First-principles data

When a Ge dangling bond (backed by two Si and one Ge) near the interface of SiO2 on relaxed Si0.75Ge0.25(001) (1.4 Å into the Si0.75Ge0.25 from interface 1, total charge 0, reaction: Ge• + HF → Ge-F + H) is calculated with LC-ωPBE (remark: one path at one site in one model; the released atom ends up bonded, not free; not checked against measurements), the ETS − EIS is 1.95 eV, the activation energy of the reverse reaction is 1.36 eV and the reaction energy is 0.59 eV.
We ran HISS on a near-interface Ge vacancy in SiO2/Si0.5Ge0.5(001) (Si0.5Ge0.5 pseudomorphic to Si) (2.0 Å from interface 2 on the Si0.5Ge0.5 side, at a site with 1 Ge and 3 Si nearest neighbours) (remark: one site in one model; one charge is only metastable; the defect moves or rebonds away from this site; includes a wider rearrangement of the stack; its rebonding leaves an atom further out short of a bond; not converged with the cell's size; the same calculation in HSE06 missed its lab check) and found that its Fermi level position above the Si0.5Ge0.5 VBM where the stable charge state changes between 0 and -3 is 1.20 eV.
When Br bound to the N vacancy in tetragonal TiAlN2 in #141 (Br with 3 Al + 3 Ti + 10 N neighbours) is calculated with DFT (r2SCAN), the d_min(Br-Al) is 2.28 angstrom, the d_min(Br-Ti) is 2.35 angstrom, the d_min(Br-N) is 2.82 angstrom and the distance from Br to the nearest ideal N lattice site (vacant) is 0.02 angstrom.
We ran DFT (r2SCAN) on a dangling bond on a Ge atom back-bonded to three Ge atoms, with Cl added, near the interface between Al2O3 and Ge(001) (depth 0.3 Å in the Ge, upper (001) face against Al2O3, interface 1) (remark: one site in one model; includes a wider rearrangement of the stack; the site was built around H, so may be tight; a lower structure may be missing; the passivant also bonds to other atoms; not checked against measurements) and found that its binding energy Eb with respect to a free Cl atom (EF at the Ge VBM, Eb > 0 if bound) is 1.34 eV, its energy gained on binding a free chlorine atom when the Fermi level lies at germanium mid-gap is 1.47 eV and its dissociation energy to release a free Cl atom with the Fermi level at the CBM of Ge (positive if bound) is 1.60 eV.